Computed values

TaSn₃S₄Se₄ (Pm), substitutional Cl impurity at the Se site (site 1 of 3), 1 of 8 replaced
functional: optB88-vdW
density of states within about 0.4 eV of the Fermi level: 0.272 states/eV per atom

NaCl-type InTe, substitutional Bi impurity at the In site, 1 of 16 replaced
functional: DFT (PBEsol)
density of states within about 0.4 eV of the Fermi level: 0.441 states/eV per atom

Hf₄Si₃Ge (Pm3̄m)
functional: sX-LDA
density of states within about 0.4 eV of the Fermi level: 0.227 states/eV per atom

VAl₁₂ (Im3̄)
functional: AM05
density of states within about 0.4 eV of the Fermi level: 0.540 states/eV per atom

TaIrCo₄ (F4̄3m)
functional: HSE06 hybrid DFT
remark: doubtful: the run may have ended in a false, metastable or unconverged electronic or spin state
density of states within about 0.4 eV of the Fermi level: 0.500 states/eV per atom
spin polarisation near the Fermi level: -75.34 %

hexagonal Ta₂N (P3̄1m), substitutional Y impurity at the Ta site, 1 of 18 replaced
functional: BEEF-vdW
density of states within about 0.4 eV of the Fermi level: 0.318 states/eV per atom

TiV₃In₂ (Amm2)
functional: r2SCAN meta-GGA
density of states within about 0.4 eV of the Fermi level: 1.025 states/eV per atom
shear modulus (Hill average): 74.08 GPa
Young's modulus (Hill average): 187.7 GPa
energy of mixing from V2In and Ti2In in the I4/mmm structure: 53.84 meV/atom
Poisson's ratio (Hill average): 0.267
longitudinal speed of sound in a polycrystal: 5.674 km/s

Ir₄Co₂Ru₃ (Immm)
functional: DFT-LDA
density of states within about 0.4 eV of the Fermi level: 1.059 states/eV per atom

HfZrCN (P3m1), neutral Hf-site vacancy (next to 3 C and 3 N), 32 atoms/cell
functional: HSE06 hybrid DFT
density of states within about 0.4 eV of the Fermi level: 0.236 states/eV per atom

NiSn₄ (Ccce)
functional: BEEF-vdW
density of states within about 0.4 eV of the Fermi level: 0.452 states/eV per atom

ScHfZr₆ (Amm2)
functional: DFT (PBEsol)
density of states within about 0.4 eV of the Fermi level: 1.001 states/eV per atom

V3Al2C (P4132), B substituting for C, 1 in 4
functional: HISS
density of states within about 0.4 eV of the Fermi level: 0.325 states/eV per atom